Computed values

cubic perovskite Br3CaCs | r2SCAN | m_e* 0.35 m0